EOM-CCSD run on rock-salt lithium fluoride finished: F-centre mean absorption energy ⟨E_abs⟩ (EOM-CCSD) = 5.81 eV, F-centre transition energy (lowest band component, EOM-CCSD) = 5.81 eV, F-centre absorption band splitting by equation-of-motion CCSD = 0.00 eV
EOM-CCSD run on magnesia in Fm3̄m finished: F-centre mean absorption energy ⟨E_abs⟩ (EOM-CCSD) = 5.76 eV, F-centre transition energy (lowest band component, EOM-CCSD) = 5.76 eV, F-centre absorption band splitting by equation-of-motion CCSD = 0.00 eV